Calculated properties

Task: estimate the HSE06 result for Ag2 C2 Mg1 O6 in #12.
Answer: calculated smallest direct gap 3.40 eV and calculated SOC-corrected band gap 3.01 eV

Q: What does r2SCAN + spin-orbit coupling give for Hf1 Na2 S1 Se2 in #12?
A: The valence-band spin-orbit splitting ΔSO is 0.38 eV, the SOC-induced valence-band spin splitting is 0.00 meV, the valence-band spin-splitting strength αv is 0.00 eV Å, the conduction-band spin splitting Δc is 0.00 meV and the spin-splitting coefficient αCB is 0.00 eV Å.

Task: estimate the r2SCAN result for Nb6 Rh1 Ta5 in #65.
Answer: enthalpy of formation -0.10 eV per atom

Task: estimate the r2SCAN result for Cu1 P1 S1 in #62.
Answer: cell volume per atom 17.3 Å3/atom